First-principles data

Compound & Space group & Functional & Result \\
\hline
cubic MgNiO2 & Fd-3m, No. 227 & r2SCAN+U & net magnetization 0.5 μB/atom \\
orthorhombic W2IrB2 & Immm, No. 71 & PBE & formation energy -0.3 eV atom⁻¹ \\